the aqueous cleavage of the Mo-O bond of MoO2(OH)-OMoO2OH (a cluster model of MoO3) by HO2⁻ (keeping its O-O bond), 3 further explicit waters, etchant at 1 mol/L, a path on which the metal first binds the new group by PBE0-D3(BJ)/SMD//B3LYP-D4 (remark: this method missed its lab check; the change with temperature is unreliable; the vibrations don't confirm a saddle; the metal has fewer neighbors than in many solids, so may react far more easily than its film; the metal may hold too few waters; ωB97M-V's barriers on metals are below measured ones; forms with a further bridge, which can be much lower, were left out) => log10 of the Eyring rate per bond in s⁻¹ (80 °C, 1 mol/L of etchant) 4.3
the aqueous oxidation of the Si-Ge bond of SiH2(OH)-Ge(SiH3)3 (a cluster model of SiGe) by HO2⁻, 3 further explicit waters, etchant at 1 mol/L, multistep oxidation by LC-ωPBE-D3(BJ)/SMD//B3LYP-D4 (remark: this method missed its lab check; the change with temperature is unreliable; ωB97M-V's barriers for Ge and SiGe are far above those from measured etch rates) => log10 of the Eyring rate per bond in s⁻¹ (80 °C, 1 mol/L of etchant) 5.8
the aqueous oxidation of the Ga-As bond of Ga(OH)2(H2O)-AsH2 (a cluster model of GaAs) by H2O2 with H3O⁺, 3 further explicit waters, etchant at 1 mol/L, its parts already together, multistep oxidation by PBE0-D3(BJ)/SMD//B3LYP-D4 (remark: this method missed its lab check; the change with temperature is unreliable; B3LYP-D4 and ωB97M-V disagree, so the saddle may be misplaced; the metal has fewer neighbors than in many solids, so may react far more easily than its film; the metal may hold too few waters; ωB97M-V's barriers on metals are below measured ones) => log10 of the Eyring rate per bond in s⁻¹ (80 °C, 1 mol/L of preassociated etchant) -1.3
aqueous cleavage of the Si-F bond of Si(OSiH3)3-F (a cluster model of fluorinated SiO2) by H3PO4, 3 additional explicit H₂O, etchant at 1 mol L⁻¹, associative reaction path by r2SCAN-D4/SMD//B3LYP-D4 (remark: this method missed its lab check; the change with temperature is unreliable) => log10 of the Eyring rate per bond in s⁻¹ (80 °C, 1 mol/L of etchant) 1.5, log10 of the Eyring rate per bond in s⁻¹ (160 °C, 1 mol/L of etchant) 1.3
the aqueous oxidation of the Si-Si bond of Si(SiH3)(OH)2-SiH3 (a cluster model of silicon) by H2O2, 3 further explicit waters, etchant at 1 mol/L, multistep oxidation by PBE0-D3(BJ)/SMD//B3LYP-D4 (remark: this method missed its lab check; the change with temperature is unreliable) => log10 of the Eyring rate per bond in s⁻¹ (80 °C, 1 mol/L of etchant) -0.4
Si-Ge oxidation reaction of SiHF2-GeH3 (a molecular model of SiGe) with aqueous peroxyacetic acid, stepwise oxidation mechanism, 3 additional explicit waters, etchant concentration 1 mol/L by r2SCAN-D4/SMD//B3LYP-D4 (remark: this method missed its lab check; the change with temperature is unreliable; ωB97M-V's barriers for Ge and SiGe are far above those from measured etch rates) => log10 of the Eyring rate per bond in s⁻¹ (80 °C, 1 mol/L of etchant) 7.9
H3PO4-induced Si–N scission of Si(OSiH3)2(NH2)-NHSiH3 (SiON cluster model) in water, 3 additional explicit H₂O, etchant at 1 mol L⁻¹, associative reaction path by ωB97M-V/C-PCM//B3LYP-D4 (remark: this method missed its lab check; the change with temperature is unreliable; probably overstates the barrier, as another protonated group would leave first; ωB97M-V's Si-N barriers are far below those from measured etch rates) => log10 of the Eyring rate per bond in s⁻¹ (80 °C, 1 mol/L of etchant) 6.8, log10 of the Eyring rate per bond in s⁻¹ (160 °C, 1 mol/L of etchant) 5.7
aqueous-phase breaking of the Si-H bond of Si(OH)F2-H by the F⁻ ion, 3 additional explicit H₂O, etchant at 1 mol L⁻¹, associative reaction path by ωB97M-V/C-PCM//B3LYP-D4 (remark: this method missed its lab check; the change with temperature is unreliable) => log10 of the Eyring rate per bond in s⁻¹ (80 °C, 1 mol/L of etchant) -3.3